Calculated properties

crystal, space group, case, theory, remark, result
MgO, Fm-3m, "B on Mg's site next to Ti on Mg's site, charge +2, spin 1/2, about C1 symmetry, nucleus: O with 1 Ti at 2.01 Å and 4 Mg at 2.02 to 2.11 Å, 2.01 Å from the atom with the most spin", r2SCAN on HSE06 geometries, -, ¹⁷O quadrupolar coupling constant C_Q -0.98 MHz; spin-up minus spin-down electron count in the atom's Voronoi cell 0.018 electrons
monoclinic HfO2, P21/c, "La on Hf's site next to Zr on Hf's site, net spin 3 μB at charge +2 and 2 μB at charge +1", DD-r2SCAN + one-dimensional multiphonon theory with HSE06 coupling, "the host also self-traps holes; from an extrapolated curve; such values missed their lab check badly, and real capture can be far faster", "σ_p (direct multiphonon, 300 K, q = +1) 6.1e-17 cm²"
bilayer of GaSe-type Ga2SeTe (Se-Ga-Ga-Te from the bottom) on ZrSe2 in AbC AbbA stacking, -, "sites lettered from the bottom, anions in capitals, strained to a common lattice", LDA, "not checked against measurements; rough, as the gap is nearly or fully closed", energy of the valence band top measured from the vacuum level above -4.878 eV; CBM vs. vacuum (top surface) -4.874 eV
gas-phase reaction Hf(OH)₃F + H₂O → Hf(OH)₄ + HF, -, -, CCSD(T)//ωB97X-D3(BJ), "the same calculation in ωB97M-V missed its lab check on activation energies; the saddle lies below the separated products; its basis overbinds saddles with such heavy atoms, so the barrier is probably too low", H(TS) − H(separated reactants) at 298 K on the singlet (S = 0) surface 11.3 kJ/mol
−3.0% in-plane-strained GaAs(110) with no spectator adsorbates, -, "reaction H* + H* → H2(g) (recombinative desorption) at two bonded surface atoms (Ga-H and As-H), 1.27 nm² cell", r2SCAN+rVV10, -, TS distance between the two H atoms that become bonded 1.19 angstrom; TS bond length of the Ga–H bond that is cleaved 1.67 angstrom; TS bond length of the As–H bond that is cleaved 1.81 angstrom; lower bound on the imaginary vibrational wavenumber of the transition state 1099 cm⁻¹
amorphous In-Ga-Zn oxide (In:Ga:Zn = 4:2:3), -, "Zn atom (bonded to 4 O; 3.39 Å from the defect) at an O vacancy with one H 2.7 Å away (charge -1; as H on metal; the missing O was bonded to 1 In, 1 Ga and 1 Zn; the metals nearest to the vacant site are Zn at 1.8 Å, In at 1.8 Å, In at 2.8 Å, In at 2.9 Å and Ga at 3.1 Å)", HSE06 on r2SCAN geometries, "such values missed their lab check; a learned potential made the glass; metals trap two of the electrons, and in HSE06 such forms are almost never as stable as charge +1", C_Q(⁶⁷Zn) 18.4 MHz
corundum (aluminum oxide), -, "pair made of carbon incorporated on the oxygen sublattice and hafnium incorporated on the aluminum sublattice, charge -1", r2SCAN, "such values missed their lab check, which had only other elements", "aluminum 2p initial-state core-level shift (CLS) in binding energy with respect to the pristine crystal, for the one atom with the lower value among 2 inequivalent types 2.2 Å from the center of the defect -1.28 eV; initial-state Al 2p core-level binding energy shift relative to the pristine crystal for an atom 2.2 Å from the defect center (higher value of 2 inequivalent site types at that distance) -1.13 eV; initial-state Al 2p core-level binding energy shift relative to the pristine crystal for an atom 2.6 Å from the defect center -1.36 eV"
bare Ir(111), -, "band of the antisymmetric N-C stretch of CH3 bonded to N (mixed with the rock of CH3 bonded to N; the 2nd highest in wavenumber of 3 such; one mode per cell) at the reacting site after the step Ti(NMe2)4 → Ti(NMe2)3* + NMe2*, 1.0 nm² cell", PBEsol, such values missed their lab check in r2SCAN+rVV10; the product may have lower forms, harmonic frequency ω 1123 cm⁻¹
m-zirconium dioxide, -, "pair made of chlorine incorporated on the oxygen sublattice and an interstitial hydrogen atom, charge -1, spin 1/2, on the O site with 3 Zr at a mean 2.09 Å, about C1 symmetry, nucleus: Cl with 1 H at 2.42 Å, 4 Zr at 2.44 to 2.85 Å and 3 O at 2.55 to 2.77 Å, part of the defect, 2.47 Å from the atom with the most spin", r2SCAN on HSE06 geometries, the isotropic part lacks core polarization; in a test radical the isotropic part was over 25% off the all-electron value, Fermi contact term for ³⁵Cl -2.95 MHz; anisotropic ³⁵Cl hyperfine parameter b (A∥ = a + 2b) -0.41 MHz
"hydroxyl-covered β-Ga₂O₃(010) (terminal OH: 5.8/nm², bridging OH: 5.8/nm²) after an uptake of 5.8 HF/nm²", -, 1.37 nm² cell, r2SCAN+rVV10, the starting surface has a lower form, "⟨q_Bader⟩ before modification, surface O sites taking up 1 added H -1.25 e; mean net atomic charge (Bader) after modification, surface O with 1 added H neighbors -1.24 e"
4H-silicon carbide, P6₃mc, "technetium incorporated on the silicon sublattice, 4H polytype, charge 0, spin 1/2, on the quasi-cubic site of Si, about C1 symmetry, nucleus: Tc with 4 C at 1.97 to 2.04 Å, part of the defect and with the most spin", PBEsol on HSE06 geometries, -, spin-up minus spin-down electron count in the atom's Voronoi cell 0.731 electrons
T-phase (P42/nmc) ZrO₂ (101) film with 6 layers of metal ions and vacuum on both sides, -, "indexed on a 3.6 × 3.6 × 5.2 Å cell, bare, doped with 2 In for Zr and 1 O vacancy per 45 Å² cell, dopants in the outermost cation layer", r2SCAN+rVV10, not checked against measurements, In solution energy with bixbyite In₂O₃ as the In source and monoclinic ZrO₂ as the sink 0.139 eV per In; change in E_vac(dopant side) − E_vac(far side) due to doping -0.09 eV
α-cristobalite SiO2(101) with 4.9 single silanols per nm², -, "reaction O-GaMe2* + glycol → O-GaMe(OCH2CH2OH)* + CH4 (co-reactant's ligand exchange; following O-H* + GaMe3 → O-GaMe2* + CH4; the grafted Ga is bonded to one O and one OH of the surface), 1.63 nm² cell", HSE06-D3(BJ)//r2SCAN+rVV10 with a CCSD(T) cluster correction, r2SCAN+rVV10 missed its lab check on barriers, "activation energy from the adsorbed state 1.55 eV; transition-state energy relative to the separated reactants 0.32 eV; activation barrier for the reverse reaction, starting from the adsorbed products 1.37 eV"
reactant adduct in the vapor-phase ligand-exchange step ReCl₅ + SiH(CH₃)₃ → ReHCl₄ + SiCl(CH₃)₃, -, triplet, PBE0-D3(BJ)//ωB97X-D3(BJ) (ωB97X-V for some structures), not checked against measurements; strong spin-orbit coupling is left out, relative enthalpy at 298 K (vs. separated reactants) -48.6 kJ/mol
ZrSiO4, I41/amd, "F on O's site next to a vacancy of Zr, charge -3, atom: F with 1 Si at 1.62 Å and 1 Zr at 2.42 Å, part of the defect", PBEsol ΔSCF on r2SCAN geometries, "such values missed their lab check, which had only other elements", F 1s BE shift referenced to the fluorine-on-oxygen defect with charge +1 -1.98 eV
gas-phase dissociative electron attachment e⁻ + NbCl4(NEtMe) → NbCl4⁻ + NEtMe, -, -, r2SCAN-D4//ωB97X-D3(BJ), not checked against measurements, "E_th (thermochemical, 0 K) 0.04 eV"
ScF₃ (100) facet at its site of sixfold coordination, -, "reaction ScI3* → Sc vacancy + ScI3(g) at a top Sc atom (originally bonded to 6 F), 1.62 nm² cell", RPBE//r2SCAN+rVV10, not checked against measurements; a state may be metastable; includes a rearrangement of the surface; the vacancy's form may be peculiar to r2SCAN+rVV10, desorption energy of the volatile etch product 2.09 eV
the aqueous cleavage of the Si-B bond of SiH2(OH)-BH3⁻ (a cluster model of boron-doped silicon) by HF2⁻ with NH4⁺, -, "3 further explicit waters, etchant at 1 mol/L, its parts already together, direct path with no adduct", r2SCAN-D4/SMD//B3LYP-D4, this method missed its lab check; the change with temperature is unreliable, common logarithm of the transition-state theory (TST) rate per bond per second with 1 molar pre-associated etchant at 80 °C 0.3
2H-tungsten disulfide, -, "pair made of carbon incorporated on the sulfur sublattice and carbon incorporated on the sulfur sublattice, 2H polytype, at the measured lattice, charge -2, D3h symmetry, atom: the other of the defect's two C, with 1 C and 3 W as neighbours", r2SCAN, -, Einstein wavenumber ν̃_E in the stiffest direction with the remaining atoms held fixed 718 cm⁻¹; second-highest vibrational wavenumber from the single-atom partial Hessian (all other atoms frozen) 713 cm⁻¹; Einstein-oscillator wavenumber ν̃_E for one atom vibrating along its axis of smallest force constant in an otherwise rigid lattice 569 cm⁻¹
non-crystalline In-Ga oxide of metal composition In:Ga = 1:1, -, "Ga atom (neighbours O at 1.79, 1.83 and 1.84 Å; nearest metal Ga at 2.75 Å; 2.03 Å from the defect) at an O vacancy holding one H (charge 0; as H on metal; the missing O was bonded to 1 In and 2 Ga; nearest metals Ga at 2.0 Å, Ga at 2.3 Å, In at 2.4 Å, In at 2.7 Å and In at 3.5 Å)", HSE06 on r2SCAN geometries, not checked against measurements; a learned potential made the glass; this method's Ga and In couplings were 30 to 70% too small in two measured radicals; the isotropic part lacks core polarization; this form is never the stable one in HSE06, isotropic average Tr(A)/3 of the ⁶⁹Ga hyperfine tensor 660 MHz; smallest-magnitude principal value of the ⁶⁹Ga hyperfine tensor 604 MHz; gallium-69 principal hyperfine parameter A of intermediate magnitude 611 MHz; largest-magnitude principal value of the ⁶⁹Ga hyperfine tensor 764 MHz
individual Co adatom at the Zn(0001) B-step with triangular microfacets, -, -, PBEsol, "the same calculation in r2SCAN+rVV10 missed its lab check on barriers; the adatom is metastable, as it's lower once it enters or rearranges the surface; probably depends on the cell's size", activation energy for adatom hopping on the upper terrace 0.395 eV
diffusion of Zn along the (112̄1)[11̄00] symmetric tilt GB in hcp Ru, -, -, PBEsol, the same calculation in r2SCAN missed its lab check, migration barrier of the Zn_Ru–V_Ru complex in the [11̄00] direction 1.48 eV; migration barrier of the Zn_Ru–V_Ru complex in the [112̄6̄] direction 1.48 eV
β-Si3N4(0001) with 6.0 Cl and 6.0 NH per nm², -, "etch step (*N)2(*NH)SiCl + HF(g) + HF(g) → (*N)(*NH)SiClF + *NH + HF(g) (HF breaking the Si-N back bond (to *N), with a second HF as the proton's relay), 1.50 nm² cell", HSE06-D3(BJ)//r2SCAN+rVV10 with a CCSD(T) cluster correction, not checked against measurements; a better way to the gas may need less, energy required to desorb the volatile reaction product 0.19 eV
pristine Al(111), -, "ordered monolayer of the thiol C6H5F9S (R-SH → RS* + ½ H2, R = 1H,1H,2H,2H-perfluorohexyl), 2.42 molecules per nm², 1 per cell", rev-vdW-DF2, this kind of calculation missed its lab check, "adlayer thickness from the outermost atom of the uncoated surface to that of the adsorbates, disregarding hydrogen 7.7 angstrom"